Pt(MeCp)Me3 adsorbed on Ru(0001), with a quarter layer of O in hcp hollows (2×2) (undissociated, 0.99 molecules/nm²) was studied in r²SCAN+rVV10 (remark: partly dissociated, with a bond stretched by over 18%), where its shortest bond from adsorbate Pt to surface Ru equals 2.58 Å, its largest change in d(Pt–C) from the free to the adsorbed molecule equals 1.774 Å, its largest change in C-C bond length on adsorption equals 0.076 Å and its largest change in d(C–H) from the free to the adsorbed molecule equals 0.053 Å.